Task: estimate the PBEsol result for Fe4Ti3Si in P4/mmm.
Answer: phonon-limited resistivity along the most conductive direction at 300 K 15.08 uOhm cm, resistivity anisotropy ρ_max/ρ_min 1.24, phonon-limited electrical resistivity at 77 K from the Ziman formula 1.03 uOhm cm, phonon-limited (1/ρ)(dρ/dT) at T = 300 K 0.428 % per K, τ_Drude(300 K) 115.8 fs and unscreened plasma energy ħω_p calculated with the PBEsol functional 1.62 eV

Q: What does r2SCAN, of the electrons alone, at long wavelengths give for AlMgF5 in C2/c?
A: The birefringence Δn is 0.013 and the refractive index is 1.389.

Q: What does r²SCAN give for IrSi2As3 in P21/m?
A: The volumetric mass density is 6.62 g cm⁻³, the formation energy ΔEcp relative to the most competing phases is 164 meV atom⁻¹, the cohesive energy per atom is 4.38 eV per atom and the DOS at the Fermi level is 0.07 per eV per atom.

Task: estimate the r²SCAN result for Cu2AgSe2 in P-421m.
Answer: energy width of the hyperbolic regime 0.00 eV, C*ab 13, color coordinate L* 49, CIELAB a* -3, color coordinate b* -13 and minimum ħω_p over polarizations 2.23 eV

Task: estimate the r2SCAN+D4 result for Bi2LuLaO6 in R3.
Answer: calculated bandgap 3.5 eV

Q: What does r²SCAN give for W2BaTeO9 in P21?
A: The hydrostatic piezoelectric charge coefficient is 5.8 pC/N, the lowest principal piezoelectric d coefficient (E ∥ polar axis) is -3.3 pC/N, the maximum shear piezoelectric coefficient is 18.6 pC/N and the k²_max (thickness-shear mode) is 5.2 %.

Task: estimate the PBEsol, for the best-conducting or the mean polarisation result for ScHf2Ti5N8 in I4/mmm (wavelength: 633, thickness: 10).
Answer: energy ħω_pl of the lowest plasma resonance (highest-conductivity or mean polarisation) 2.53 eV

Task: estimate the r2SCAN+rVV10 result for TlI (thallium iodide) in Cmcm.
Answer: largest principal effective mass of holes 1.98 mₑ, separation ΔE between the top valence band and the next lower band at the hole band edge 0.31 eV, smallest splitting between the lowest and next conduction bands near the conduction band minimum 0.31 eV and minimum VB1–VB2 splitting over states near the VBM 0.00 eV